First-principles data

compound  case  method  remark  min. E_seg, E(most stable segregation site) − E(most stable site in bulk Ru) [eV]
Mn at the (10-13)[1-210] symmetric tilt grain boundary in hcp Ru  1.5 solute atoms per nm²  GGA-PBEsol  the same calculation in r2SCAN missed its lab check  -0.18